DFT results

Q: What does DD-RSH-CAM give for MnK₂GeF₆ in R3̄?
A: The net magnetic moment is 0.50 μB/atom.

Task: estimate the DFT (r2SCAN) result for Pd₇CuZr₄Mg₄ in Cm.
Answer: density 7.441 g/cm³, mean distance to the nearest neighbour 2.680 Å, lattice constant a 18.55 Å, lattice constant b 4.399 Å, lattice constant c 7.624 Å and β of the conventional cell 114.3 °

Q: What does PET-MAD-S 1.6+D3(BJ) (machine-learned potential) give for Te₂AsPCl₂ in Cm?
A: The bulk modulus is 18 GPa.

Task: estimate the optB88-vdW result for CuMnZr₂ in P4/mmm (P4/mmm site ordering, fraction of unlike pairs = 33%).
Answer: density of states within about 0.4 eV of the Fermi level 0.914 states/eV per atom

Task: estimate the PET-OMat-S (machine-learned potential) result for Al₂ZnPt₅ in Cmmm.
Answer: shear modulus (Hill average) 81.57 GPa, Young's modulus (Hill average) 214.8 GPa, Poisson's ratio (Hill average) 0.317, longitudinal speed of sound in a polycrystal 4.457 km/s, transverse speed of sound in a polycrystal 2.307 km/s and elastic Debye temperature 313.0 K

Task: estimate the DFT (r2SCAN) result for AuCd-type PtMo (-1% uniaxial strain parallel to [100]).
Answer: density of states within about 0.2 eV of the Fermi level 0.658 states/eV per atom, mean Fermi velocity 3.984 10⁵ m/s, energy relative to the unstrained cell 2.440 meV/atom and uniaxial stress, positive in tension -5.179 GPa

Q: What does PET-OMAD-S (machine-learned potential) give for Ru₃VNbSi₂ in R3m (remark: without LO-TO splitting)?
A: The highest zone-center phonon frequency is 339 cm-1.

Q: What does r²SCAN+rVV10 give for WInOCl4 in C2/m (remark: doubtful: the average over energy may be far from the value at the Fermi level itself, and can even change the other way)?
A: The density of states within about 0.2 eV of the Fermi level is 0.790 states/eV per atom.